| compound | space group | case | functional | remark | result |
|---|---|---|---|---|---|
| 1T-HfS₂ | - | two-dimensional structure, 4-layer stack | HSE06@PBE | - | EA 4.87 eV |
| monoclinic Cd₂MgZnS₃Te | Pm, #6 | neutral S vacancy defect (next to 1 Cd, 2 Mg and 1 Zn), 32-atom cell, μi = μi(pure element) | r2SCAN+D4 | doubtful: it includes the strain energy of another functional's geometry | formation energy 4.01 eV |
| orthorhombic LiCaN(010) | Pnma, #62 | 3.6 Å thick film | r2SCAN | - | valence band maximum below the vacuum level 2.41 eV |
| B2 CoAl | Pm-3m | (110) surface, 18.1 Å film | PBE | - | specific surface energy 2.12 J/m2 |
| CdH2O2 | P-3m1 | neutral Cd vacancy, 30-atom cell, from the pure elements | rev-vdW-DF2 | - | formation energy 5.52 eV |
| In2CS | R3m | (11-20) surface, 7.7 Å film | PBE | - | average distance from each atom to its closest neighbor 2.259 angstrom; geometric slab thickness excluding atomic radii 6.101 angstrom; minimum nearest-neighbour distance 2.128 angstrom |
| MgCdI₄ | - | neutral Mg-on-Cd antisite defect in a sheet, 36-atom cell, μi = μi(pure element) | SevenNet-0 (machine-learned potential) | - | formation energy -1.38 eV |
| In₂Sb₆Se₆TeS₅ | - | two-dimensional structure | LAK | - | calculated bandgap energy 1.19 eV |
| monoclinic MnFe₅ | C2/m, #12 | - | PBEsol | - | minimum nearest-neighbour distance 2.404 angstrom |
| orthorhombic TiGeO₄(010) | Cmmm, #65 | 9.6 Å thick film | r2SCAN | - | valence band maximum below the vacuum level 7.77 eV |
| RuO2 | P42/mnm | (001) surface, 7.7 Å film | PBE | - | electronic DOS in a window of about ±0.2 eV centered on the Fermi energy 0.488 states/eV per atom |
| CdZnSSe | R3m | (11-20) surface, 8.1 Å film | PBEsol | - | average distance from each atom to its closest neighbor 2.360 angstrom; geometric slab thickness excluding atomic radii 6.533 angstrom; minimum nearest-neighbour distance 2.251 angstrom |